Within r²SCAN + Landauer transport, O interstitial at the asymmetric 86° (8 -9 1 5)/(4 -3 -1 -15) grain boundary in hcp Ru (site ranked 136 of 143 by stability with a machine-learned interatomic potential (1 = most stable), 0.97 solute atoms/nm²) (remark: this method missed its lab check on pure metals' clean boundaries) is found to have a specific resistance added to the clean boundary's of 0.029 fΩ m², a specific resistance of 0.843 fΩ m², a mean electron reflection probability (incident from the (8 -9 1 5) grain) of 55.2 %, a mean electron reflection probability (incident from the (4 -3 -1 -15) grain) of 60.9 % and a Landauer conductance per area of 0.6882 ×10¹⁵ S/m².